According to HSE06 ΔSCF on r²SCAN+rVV10 geometries, an N atom (in C2H6N; bonded to 2 C, and to Ge of the surface) of the adsorbed product of the step ZrCp(NMe2)3 → Zr(C5H5)(NMe2)2* + NMe2* on bare Ge(100), with buckled dimers (p(2×2)) (coverage 0.78 per nm²) (remark: not checked against measurements; the product may have lower forms) has a N 1s BE shift relative to the average over 3 N atoms with 2 C and one Zr neighbor in free ZrCp(NMe2)3 molecules of -0.31 eV. At the r2SCAN level, the complex formed by Al on the Y site and Hf on the Y site (AlY–HfY) in cubic Y2O3 (q = -1, sites: Y (6 O at 2.25–2.33 Å) and Y (6 O at 2.28 Å)) shows an average Bader charge of 2 O atoms 4.5 Å from the defect center of -1.46 e, an O Bader charge (one atom, 4.8 Å from the defect center) of -1.46 e and an Y Bader charge (one atom, 4.9 Å from the defect center) of 2.19 e.